First-principles data

Task: estimate the optB88-vdW result for SrCaY2Au4Zn4 in C2/m (remark: doubtful: it includes the strain energy of another functional's geometry).
Answer: mixing enthalpy with respect to P$\bar{3}$m1 SrYAu$_2$Zn$_2$ and P$\bar{3}$m1 CaYAu$_2$Zn$_2$ 5.309 meV/atom